Crystal; Symmetry; Theory; Remark; Theoretical energy gap [eV]
Ce3O7Zr; Cmcm, No. 63; DFT-HSE06; -; 0.42
KNa2ZnF5; Immm; DFT-HSE06; -; 6.86
Br6NiSr2; P2_1/c, No. 14; DFT-HSE06; -; 3.71
FeNbTe5; Cmcm; r²SCAN+rVV10; -; 0.00
FePt2; I4/mmm, No. 139; DFT-r2SCAN; -; 0.00
ordered Cs0.375Rb0.5Na0.125I; R-3m, No. 166; r²SCAN+rVV10; -; 4.20
As2CaSr2; P-3m1, No. 164; DFT-HSE06; -; 1.09
Mn5PdPt4; Pmmm, No. 47; DFT-r2SCAN; -; 0.00
C14H13BrN2O2S; P-1; r²SCAN+rVV10; -; 2.92
MoO(PO4); P4/n; GW (G0W0 from r²SCAN); -; 2.95
CaLu2O4; Fd-3m, No. 227; DFT-HSE06; -; 5.44
FeMoO4F; P4/nmm; DFT-HSE06; -; 3.30
Co2Na5O5; C2/c, No. 15; DFT-HSE06; -; 2.97
Ag2CuO4P; P1, No. 1; DFT-HSE06; -; 1.63
GaScSr; P4/nmm, No. 129; DFT-r2SCAN; -; 0.08
V6P2N; C2/m; DFT-r2SCAN; -; 0.00
CEr2N2O2; P-3m1, No. 164; GW (G0W0 from r²SCAN); 4f levels left out; 6.02
Rb2SiTe2S; P-1; DFT-HSE06; -; 2.73
AlMo2Ti; F-43m, No. 216; DFT-r2SCAN; -; 0.00
Ac2AuOP2; C2/m, No. 12; DFT-HSE06; -; 0.36
AuCu3Ge; Cmcm, No. 63; DFT-HSE06; -; 0.00
ordered Hf0.75Zr0.25Al2; P3m1, No. 156; DFT-r2SCAN; -; 0.00
Ag3Li3P2S8; P1, No. 1; DFT-HSE06; -; 3.31
Ca2Cl9Cs3Mg; P-3m1, No. 164; DFT-HSE06; -; 6.88
AgO8PuS2; C2/m, No. 12; DFT-HSE06; -; 3.72
antimony sulfate; R-3c, No. 167; DFT-r2SCAN; -; 4.22
Bi3ScSe6; P2_1/m, No. 11; DFT-HSE06; -; 1.17
Al4C6HfZr2; R-3m, No. 166; DFT-r2SCAN; -; 0.00
NiO9P2W; Pnma, No. 62; r²SCAN+U; -; 2.23
yttrium metaphosphate; Cc, No. 9; DFT-HSE06; -; 7.66
La2CoPtN; P4/mmm; DFT-r2SCAN; -; 0.00
Ag3Cl8Ru; C222, No. 21; DFT-HSE06; -; 0.00